DFT results

DFT-r2SCAN gives Sr2CaV2O8 (strontium calcium vanadium oxide) in R-3m, rhombohedral a Pugh's ductility index (B/G) of 2.71, a longitudinal wave speed cL of 5.84 km s⁻¹, a shear sound velocity of 2.90 km s⁻¹, an average sound velocity of 3.26 km s⁻¹, a characteristic Debye temperature Θ of 405 K and a κ_min of 1.1 W m-1 K-1.